## InSn5Ge6Si4 [P1], dopant pair: middle
LDA results
remark: doubtful: it includes the strain energy of another functional's geometry
interaction energy of the pair (negative for attraction): 0.171 eV

## Ga3AlP2Sb2 [C2], Se substitutional on P, 1/8 substitution
HSE results
calculated widest gap near the Fermi level: 1.405 eV
calculated gap between filled and empty levels: 0.000 eV

## ScFeSi [P4/nmm]
GGA-PBEsol results
energy of formation: -0.75 eV/atom

## SnTe2 [P-3m1], (0001) surface, 11.3 Å film
rev-vdW-DF2 results
work function: 5.15 eV